First-principles data

r²SCAN predicts that intermetallic Rh$_{4}$AgIn$_{5}$ (space group R-3m) has a net magnetic moment μ of 0.00 μB per atom. r2SCAN+U gives Pb$_{8}$Cu$_{2}$O$_{9}$ (lead copper oxide) (space group P1) a net magnetic moment μ of 0.00 μB per atom. r²SCAN predicts that Cs$_{2}$NO$_{3}$I (space group Pnma) has a net magnetic moment μ of 0.00 μB per atom. HSE06 predicts that TiSi$_{39}$C$_{40}$ (space group Pm) has a net magnetic moment μ of 0.00 μB per atom.